First-principles data

Crystal; Space group; Case; Theory; Remark; Maximum zone-center phonon frequency (no LO-TO splitting) [cm-1]
Cu2Al3Mo; P4/mmm; -; GGA-PBEsol; without LO-TO splitting; 310
Cu4Hg; I4/m; -; r²SCAN; without LO-TO splitting; 197
Al2InBN4; P-42m; +2.4% axial strain in the [001] direction; r²SCAN; without LO-TO splitting; 758
In2PSb; R3m; -; HSE; without LO-TO splitting; 318